Simulation summary

TASK gives C on Si's site near the interface of SiO2 on 4H-SiC(11-20) (6.8 Å into the 4H-SiC from interface 1, at a site bonded to 4 C) (remark: one site in one model; shallow levels aren't counted) a most stable charge state from the VBM to the CBM of 4H-SiC of 0.00 e.